Simulation summary

| Crystal | Symmetry | Method | Remark | Energy of mixing from Lu2CAt2 and In2CAt2 in the P-3m1 structure [meV/atom] |
|---|---|---|---|---|
| Lu$_{4}$In$_{2}$C$_{3}$At$_{6}$ | C2/m | rev-vdW-DF2 | - | -6.200 |
| Lu$_{2}$In$_{4}$C$_{3}$At$_{6}$ | C2/m | PET-MAD-S 1.6 (machine-learned potential) | doubtful: it includes the strain energy of another functional's geometry | -5.084 |